- La3TiSb5 (P63/mcm), (10-11) surface plane, terminated by a half-occupied layer of TiSb2, with La beneath: r2SCAN+rVV10 γ_surf 0.99 J/m2
- Gd3CuSiS7 (P63), (11-20) surface plane, terminated by Gd (out of GdS), with Gd, S (out of GdS) and S beneath: r²SCAN change in distance of the outermost Gd atoms from the slab midplane on relaxation -0.60 angstrom
- MgHgCd2Se4 (I-42m), Ho_{Hg}: r2SCAN+rVV10 with HSE06 band edges (remark: 4f levels left out) (+1/0) donor level above the valence band 1.59 eV, (+1/0) donor level below the conduction band 0.01 eV
- YTa3O9 (P21/m), V_{O}, reduced coordinates (0.1, 0.25, 0.98), position 2e: r2SCAN with HSE06 band edges (remark: further charges may be stable; By its imaginary polar vibration the perfect crystal would distort at 0 K, and these numbers are for the undistorted form) emission FWHM at 300 K for hole capture in charge state +1 0.60 eV
- 4H-SiC (P63mc), Be_{Si}–N_{C}: HSE pair binding energy (positive if bound) for Fermi level at the valence band maximum 0.82 eV, pair binding energy (positive if bound) for Fermi level in the middle of the gap 1.81 eV, pair binding energy (positive if bound) for Fermi level at the conduction band minimum 1.81 eV, pair binding energy (positive if bound) for neutral pair from neutral constituents 3.96 eV
- bulk 2H-MoS2 (P63/mmc), As interstitial migration, q=+1, unpaired electrons: 2: HSE (remark: r2SCAN's barrier changed by -0.21 eV from the smaller supercell to the larger, so it may not be converged in the cell's size; If the spin changes on the way, to 0 unpaired electrons, the barrier in r2SCAN could be as low as 0.26 eV; If the spin changes on the way, to 0 unpaired electrons, the barrier in HSE06 could be as low as 0.18 eV) migration barrier within the (0 0 1) plane 0.29 eV
- Ag2HgGeTe4 (I-4), (110) surface plane, AgGeTe2-terminated, with Te beneath, from the bulk band edges: r2SCAN+rVV10 VBM depth below vacuum 4.92 eV
- CuGePS (R3m), V_{Cu}, in the growth limit that most favours this defect: r2SCAN with HSE06 band edges formation energy ΔEf with the Fermi level at the center of the bandgap 0.54 eV